Computed values

the transition state of the gas-phase protolysis WH2(CH3)4 + H2 → WH3(CH3)3 + CH4, singlet path by ωB97X-D3(BJ) → W-C distance (breaking bond) 2.35 Å, Mayer bond order of the scissile tungsten–carbon bond 0.71, breaking-bond distance r(H–H) 0.99 Å, Mayer bond order of the scissile H–H bond 0.37, r_W–H (forming bond) 1.82 Å, Mayer bond order of the forming W-H bond 0.54